Computed values

hybrid DFT (HSE06) run on trigonal Ba3 Li1 Nb2 O9 in P-3m1, neutral oxygen vacancy (V(O)) (next to 2 Nb), supercell size: 45 atoms finished: electronic density of states near the Fermi level (within about 0.4 eV) = 0.393 states/eV per atom
hybrid DFT (HSE06) run on triclinic C7 Hf3 Nb1 Ta3 in P1, chlorine incorporated on the carbon sublattice (Cl(C)) (site 4 of 7), 1 of 14 replaced finished: electronic density of states near the Fermi level (within about 0.4 eV) = 0.237 states/eV per atom
hybrid DFT (HSE06) run on monoclinic Cd4 Se7 Te1 Zn4 in Pm, aluminum incorporated on the zinc sublattice (Al(Zn)) (site 4 of 4), 1 of 8 replaced finished: calculated maximum bandgap in the neighbourhood of the Fermi energy = 1.292 eV, calculated energy of the lowest unoccupied state relative to the highest occupied state = 0.000 eV
rev-vdW-DF2 run on tetragonal Ge1 Sc2(100) surface in P4/nmm, 10.1 Å thin film finished: work function = 3.49 eV